crystal; symmetry; functional; formation energy per atom [eV atom⁻¹]
MgNi4Sn; F-43m; r²SCAN; -0.1
Pb3ZrO8; P2; HSE06; -1.4
Zn8(NH2)3(OH)2F11; P1; HSE06; -1.6
dimorphite (tetraarsenic trisulfide); Pnma; r2SCAN+rVV10; -0.1
In3Se2S; Pnnm; r2SCAN+rVV10; -0.7
RbInO2; R-3m; r2SCAN+rVV10; -1.8
NaAuIn4; Cmcm; r²SCAN; -0.3
Eu3FeO6; Cmc21; r2SCAN+U; -2.9
VSbS3; R-3; r2SCAN+rVV10; -0.7
KLa2AuTe6; P4/nmm; r²SCAN; -1.2
HfB2O5; Pbcn; r²SCAN; -3.0
Pd11Ag24Te; Cm; r²SCAN; -0.1
RbScTe2; I4/mcm; r2SCAN+rVV10; -1.3
CsLiGa2Te2S2; P-1; r2SCAN+rVV10; -1.0
Ti11IrO24; Pmmm; r2SCAN+U; -3.1
V6CN; P-1; GGA-PBEsol; -0.6